| compound | symmetry | functional | remark | result |
|---|---|---|---|---|
| Mg2AuAg | I-4m2 | OFR2 | - | formation energy from the elements -0.36 eV/atom |
| Ti4MoWAl6 | C2/m | DFT (PBEsol) | without LO-TO splitting | highest optical phonon frequency at Γ 365 cm-1 |